Computed values

the reaction CH3OH* → CH3O* + H* on Ru(0001) precovered with 1.3 PhEt per nm², 1.59 nm² cell, PhEt: ethylbenzene
functional: optB88-vdW//rev-vdW-DF2
remark: the same calculation in rev-vdW-DF2 missed its lab check on clean surfaces' barriers; the clean surface's cell may differ in width
ΔE_a,app (covered − clean), with gas-phase reference states: -0.08 eV

gaseous HfCl4(OH2)⁻, doublet, anion of: aquatetrachlorohafnium
functional: ωB97X-D3(BJ)
net atomic charge of hafnium in the Hirshfeld scheme: 0.31 e
minimum Hirshfeld charge on a single Cl atom: -0.36 e
highest q_Hirshfeld among the Cl atoms: -0.33 e
Hirshfeld charge on the aqua ligand: 0.07 e
Hirshfeld atomic spin population of hafnium: 0.82
lowest spin population on an individual chlorine atom from Hirshfeld analysis: 0.03

OH⁻ attack on SiH2F-H in water leading to Si–H cleavage, associative attack at 1 molar etchant, with 3 more water molecules included explicitly
functional: DLPNO-CCSD(T)/CBS//B3LYP-D4 plus ωB97M-V/SMD solvation
remark: this method missed its lab check
largest free energy barrier at 25 °C measured from the reactants or any preceding minimum: 61.7 kJ mol⁻¹
common logarithm of the transition-state theory (TST) rate per bond per second in 1 molar etchant at 25 °C: 2.0

a-MoO3 with 4.1 OH/nm² (Mo native oxide model), reaction OH* + EtOH → OEt* + H2O (EtOH = ethanol), 1.46 nm² supercell, gas pressure 10 Pa
functional: transition-state theory on HSE06-D3(BJ)//r²SCAN+rVV10
remark: r2SCAN+rVV10 missed its lab check on sticking probabilities; one patch of a glass that a learned potential made
log10(net TOF / s⁻¹) at 150 °C, without competing reactions: 1.3
log10(net TOF / s⁻¹) at 250 °C, without competing reactions: 1.0
log10(net TOF / s⁻¹) at 350 °C, without competing reactions: 0.8
log10(net TOF / s⁻¹) at 450 °C, without competing reactions: 0.7